Simulation summary

At the r2SCAN level, tetragonal Ca4Sc2Mn2O11 (#123) (remark: not the ground state) shows a total magnetic moment per atom of 0.32 μ_B/atom.
At the MACE-MPA-0 (machine-learned potential) level, trigonal MgHgO2 (#156) shows a bulk modulus K of 84 GPa.
According to PBEsol, trigonal CdSiBi2 (#156) has a formation energy from the elements of 0.35 eV atom⁻¹.
At the LAK level, orthorhombic HfZrTi2Ge4Si4 (#21) (+0.75% uniaxial strain along [010]) shows an electronic density of states near the Fermi level (within about 0.4 eV) of 0.324 states/eV per atom.
According to r2SCAN, monoclinic HfZrTi2O8 (#8) (-3% uniaxial strain along [010], other dimensions held) (remark: without LO-TO splitting) has a highest-frequency Γ mode without LO–TO splitting of 880 cm-1.
According to LDA, AlBAs2 (R3m) (+3% uniaxial strain along [0001]) has a lattice parameter along the a axis of 3.634 Å, a unit cell dimension c of 19.05 Å, a ρ of 4.289 g/cc, an avg. NN distance rNN of 2.185 Å, a minimum first-shell distance around As of 2.091 Å and a maximum first-shell bond length around arsenic of 2.517 Å.
According to PBEsol, tetragonal MnFePdNi5 (#123) has a cell volume per atom of 11.3 Å3/atom.
At the SevenNet-l3i5 (machine-learned potential) level, L10 NiFe (P4/mmm) (+2% biaxial strain in the (001) plane) shows an elastic strain energy of 4.892 meV/atom and an avg. in-plane stress (+ = tension) of 3.186 GPa.
At the PBE level, tetragonal Sr2CaHf2O7 (#107) (at 4.5 GPa) shows a lattice parameter along the a axis of 4.081 Å, a unit cell dimension c of 20.46 Å, a ρ of 6.668 g/cc, an avg. NN distance rNN of 2.152 Å, a minimum first-shell distance around Sr of 2.299 Å and a maximum first-shell bond length around strontium of 2.890 Å.
According to PBE, NbW2 (I4/mmm) has an electronic density of states near the Fermi level (within about 0.2 eV) of 0.406 states/eV per atom, a ⟨vF⟩ of 7.874 10⁵ m/s, a VRH shear modulus G of 115.3 GPa, a Young's modulus E in the Hill approximation of 300.8 GPa, a second-order elastic constant C11 of 440.2 GPa and a second-order elastic constant C12 of 167.1 GPa.
According to PBE, monoclinic Mg4S3Te (#8) (at 4 GPa) has a lattice parameter along the a axis of 14.78 Å, a unit-cell parameter b of 4.118 Å, a unit cell dimension c of 7.026 Å, a ρ of 2.806 g/cc and an avg. NN distance rNN of 2.454 Å.
At the SevenNet-l3i5 (machine-learned potential) level, CoPd3 (Pm-3m) shows a cell volume per atom of 14.5 Å3/atom.
At the PET-OMat-S (machine-learned potential) level, KAgMnS2 (I-4m2) (remark: not the ground state) shows a lowest Γ-point phonon frequency excluding acoustic modes (imaginary reported as negative) of 49.70 cm-1.
According to PBE+D3(BJ), rhombohedral InBi3Te3 (#160) (+3% biaxial strain in the (0001) plane) has an elastic strain energy of 4.262 meV/atom and an avg. in-plane stress (+ = tension) of 0.545 GPa.
According to PBEsol, trigonal Y3AlN4 (#156) (remark: doubtful) has a direction-averaged hole mass mh (harmonic mean) of 1.934 m0.
At the PW91 level, monoclinic SnGe3Se2S2 (#6) shows an average electron effective mass of 0.22 m0.
According to PBEsol, trigonal CoIr (#164) has a cell volume per atom of 12.5 Å3/atom.
At the PBEsol+D3 level, monoclinic Ga4B2N3As3 (#8) (on the lattice of Ga4B2N3Sb3) shows an electronic density of states near the Fermi level (within about 0.4 eV) of 0.243 states/eV per atom.
At the B3LYP level, tetragonal indium(I) chloride (#139) shows a calculated min. direct gap of 2.776 eV.
At the PBEsol level, zinc-blende hafnium carbide (#216) shows a bulk modulus K of 167 GPa. Experiment gives HfC (Fm-3m) a bulk modulus of 241 GPa (298 K).
At the WC level, BaNi2PAs (P4mm) (spins ferromagnetic) shows a total magnetic moment per atom of 0.09 μ_B/atom.
At the LAK level, scotlandite (lead sulfite) shows a direction-averaged hole mass mh (harmonic mean) of 2.344 m0.
At the HSE06 level, monoclinic ZrTiV2O8 (#8) shows a highest spin magnetic moment among all atomic sites of 0.723 μB.
According to HSE06@PBE, β-silicon nitride (+1.5% biaxial strain in the (0001) plane) has a calculated min. direct gap of 5.990 eV. Experiment gives unstrained Si3N4 (c (cubic), Fd-3m) a band gap of 4.8 eV.
According to PBEsol, monoclinic TiWTa2 (#12) (C2/m order with 67% unlike pairs) has a cell volume per atom of 16.7 Å3/atom.
According to LDA, MnCl2 (P-3m1) (remark: not the ground state; without LO-TO splitting) has a highest-frequency Γ mode without LO–TO splitting of 265 cm-1. In experiments on MnCl2 (R-3m), the highest zone-centre phonon is 234.5 cm⁻¹ (298 K, A1g mode, Raman).
At the PBE level, orthorhombic TaNbCN (#25) (+1% uniaxial strain along [010]) shows an electronic density of states near the Fermi level (within about 0.2 eV) of 0.554 states/eV per atom, a ⟨vF⟩ of 3.571 10⁵ m/s, an elastic strain energy of 1.532 meV/atom and a uniaxial normal stress (compression negative) of 4.477 GPa.
According to HSEsol, indium nitride has a calculated VBM–CBM gap of 0.68 eV. Measurements on it find a band gap of 0.7 eV (approximate).
At the PET-OMat-S (machine-learned potential) level, Sc2PBr2Cl (Pmmm) (-1% biaxial strain in the (010) plane) shows a cell volume per atom of 24.4 Å3/atom.
At the r2SCAN level, a two-dimensional crystal of GeSnS2Se2 (+2.4% uniaxial strain along a shortest lattice vector, other dimensions held) shows an average electron effective mass of 0.36 m0.
At the LDA level, hexagonal MoRu (#187) (at 7.5 GPa) shows a calculated VBM–CBM gap of 0.00 eV. Measurements on Mo0.5Ru0.5 (alloy) at ambient pressure find a band gap of 0 eV (a metal, no gap).
At the PET-OMAD-S (machine-learned potential) level, hexagonal CuSn4As3 (#187) shows a cell volume per atom of 22.8 Å3/atom.